Calculated properties

1. the Si vacancy on Mo/Si-terminated C11b MoSi2(103), ideal cut: RPBE (remark: the same calculation in r2SCAN missed its lab check on pure metals' adatoms; this ideal face wouldn't be stable in equilibrium; may not be converged with the cell's size) activation energy of diffusion, formation plus migration (along [010], stoichiometric crystal at 300 °C) 2.16 eV, activation energy of diffusion, formation plus migration (across [010], stoichiometric crystal at 300 °C) 2.96 eV